r²SCAN+rVV10 gives monoclinic In₂MnBiS₆ (P2₁/m, #11) an isochoric heat capacity (50 K) of 73 J/(mol K), an isochoric heat capacity (100 K) of 143 J/(mol K), an isochoric heat capacity (200 K) of 209 J/(mol K), an isochoric heat capacity (298 K) of 229 J/(mol K), an isochoric heat capacity (600 K) of 244 J/(mol K) and an isochoric heat capacity (1000 K) of 248 J/(mol K).

r2SCAN meta-GGA gives orthorhombic VTi₃C₄ (Cmmm, #65) an isochoric heat capacity (50 K) of 5.6 J/(mol K).

r²SCAN+rVV10 gives rhombohedral Bi₆PbTe₁₀ (R3̄m, #166) an isochoric heat capacity (50 K) of 272 J/(mol K), an isochoric heat capacity (100 K) of 374 J/(mol K), an isochoric heat capacity (200 K) of 411 J/(mol K), an isochoric heat capacity (298 K) of 418 J/(mol K), an isochoric heat capacity (600 K) of 423 J/(mol K) and an isochoric heat capacity (1000 K) of 423 J/(mol K).